amorphous In-Ga-O with In:Ga = 2:1, O atom (bonded to 2 In and 1 Ga; 3.04 Å from the defect) at an O vacancy holding one H (charge -1; as H on metal; the missing O was bonded to 2 In and 2 Ga; nearest metals In at 1.9 Å, Ga at 1.9 Å, Ga at 2.1 Å, In at 2.6 Å and Ga at 3.5 Å) by LAK on r²SCAN geometries (remark: such values missed their lab check; a learned potential made the glass; metals trap two of the electrons, and in HSE06 such forms are almost never as stable as charge +1) => ¹⁷O quadrupolar coupling constant C_Q 4.43 MHz
non-crystalline In–Ga–Zn oxide with [In]:[Ga]:[Zn] = 2:3:1, O atom (bonded to 2 In, 1 Ga and 1 Zn at 1.85 to 2.24 Å), defect-free, quenched sample 3 by r2SCAN (remark: such values missed their lab check; a learned potential made the glass) => ¹⁷O quadrupolar coupling constant C_Q -2.67 MHz, asymmetry parameter η of the electric field gradient tensor 0.62
amorphous Ga-Zn-O with Ga:Zn = 1:1, O atom (bonded to 2 Ga and 1 Zn at 1.84 to 1.95 Å), defect-free, quenched sample 6 by HSE06 on r²SCAN geometries (remark: such values missed their lab check; a learned potential made the glass) => ¹⁷O quadrupolar coupling constant C_Q 4.62 MHz
amorphous In-Ga-Zn oxide (In:Ga:Zn = 1:4:1), O atom (bonded to 1 In and 2 Ga at 1.83 to 2.23 Å), defect-free, quenched sample 8 by r2SCAN (remark: such values missed their lab check; a learned potential made the glass) => ¹⁷O quadrupolar coupling constant C_Q 5.60 MHz, asymmetry parameter η of the electric field gradient tensor 0.30
amorphous In-Ga-O with In:Ga = 1:5, O atom (bonded to 3 Ga; 3.26 Å from the defect) at interstitial H (charge +1; as a hydroxyl; nearest metals Ga at 2.3 Å, Ga at 2.6 Å, Ga at 2.8 Å, Ga at 2.8 Å and Ga at 2.8 Å) by HSE06 on r²SCAN geometries (remark: such values missed their lab check; a learned potential made the glass) => ¹⁷O quadrupolar coupling constant C_Q 6.18 MHz